Calculated properties

## unmodified β-Ga2O3(010) surface, ligand transfer O* + SiF4 → O-SiF3* + F*, which hands F to a top Ga atom (originally bonded to 3 O), lateral cell area of 1.37 nm²
r2SCAN+rVV10 results
remark: the saddle covers only a later part of the step; the surface is metastable, as it has a lower form
F-Ga separation at the saddle point (bond formed in the reaction): 1.81 Å
Si-O separation at the saddle point (bond formed in the reaction): 1.72 Å
r(Si-F) at the TS, bond broken: 2.38 Å
lower-bound estimate of the imaginary harmonic frequency at the transition state: 109 cm^-1